C in Fd-3m, Al on C's site, charge -1 by r2SCAN → Al off-site displacement Δr 0.00 Å